First-principles data

| formula | symmetry | system | theory | remark | result |
|---|---|---|---|---|---|
| NbRh2Al3 | P4/mmm | (110) surface, 4.2 Å film | DFT (r2SCAN) | - | mean nearest-neighbor separation 2.542 Å; film thickness (nucleus to nucleus) 2.122 Å; shortest interatomic contact 2.489 Å |
| monoclinic NaNiSO4F | C2/c, monoclinic | lithium replacing sodium (LiNa), 1/4 substitution | DFT (PBEsol) | not the ground state | substitutional energy -0.05 eV |
| monoclinic Pb6SnSe4Te3 | Cm, monoclinic | - | hybrid DFT (HSE06) | - | calculated largest gap near EF 0.621 eV; calculated energy gap between occupied and unoccupied states 0.621 eV |
| orthorhombic MgSiN2 | Pna21 | Y substituting for Mg, 1 in 8 | DFT (r2SCAN) | doubtful: differences from other cells or methods may come from unequal k-meshes, smearings or other settings | largest local magnetic moment (spin contribution) 0.233 Bohr magnetons |
| tetragonal Ag3Te2 | P-421m, tetragonal | (001) facet, 15.4 Å thick film | MS-B86bl | doubtful: it includes the strain energy of another functional's geometry | E_surf 0.16 J m⁻² |
| Nb3WMo2 | Cm | (010) surface, 6.4 Å film | hybrid DFT (HSE06) | - | DOS near EF (about ±0.2 eV) 0.819 states/eV per atom |
| 5H-CaAlSi | - | germanium replacing silicon (GeSi) (site 3 of 3), 1/20 substitution | DFT (r2SCAN) | - | DOS near EF (about ±0.4 eV) 0.317 states/eV per atom |
| MgN6 | Fddd | - | B1WC | - | calculated E_gap 5.55 eV |
| monoclinic Bi2InO4F | C2/m, monoclinic | (010) facet, 3.4 Å thick film | DFT (PBEsol) | - | E_surf 0.56 J m⁻² |
| La2AlSi | P21/m | (100) surface, 11.7 Å film | DFT (LDA) | - | DOS near EF (about ±0.2 eV) 1.189 states/eV per atom |
| orthorhombic Mg2Ir3Zn3 | Amm2, orthorhombic | neutral interstitial nitrogen atom (N_i), periodic cell with 24 atoms | DFT (r2SCAN) | - | largest displacement magnitude among host-lattice atoms 0.228 Å |
| orthorhombic MgHg2SSe2 | Cmc21, orthorhombic | (010) facet, 3.6 Å thick film | hybrid DFT (HSE06) | - | calculated direct band gap 2.360 eV |
| monoclinic La4RhPtTe2 | P2/m, monoclinic | neutral lanthanum vacancy (VLa) (next to 2 Pt, 1 Rh and 3 Te), periodic cell with 32 atoms | DFT (r2SCAN) | - | average outward displacement of the defect's nearest neighbors -0.032 Å; largest displacement magnitude among host-lattice atoms 0.121 Å |
| tetragonal Ba2Fe2OS2F2 | I4/mmm, tetragonal | - | r2SCAN+rVV10 | - | DOS near EF (about ±0.4 eV) 0.256 states/eV per atom; spin polarization near the Fermi level -90.58 %; largest local magnetic moment (spin contribution) 3.463 Bohr magnetons |
| wolframite InNbO4 | - | - | MVS | - | calculated largest gap near EF 4.015 eV; calculated energy gap between occupied and unoccupied states 4.015 eV |
| monoclinic Nb2WMo6 | C2/m, monoclinic | (001) facet, 9.8 Å thick film | hybrid DFT (HSE06) | - | DOS near EF (about ±0.2 eV) 0.634 states/eV per atom |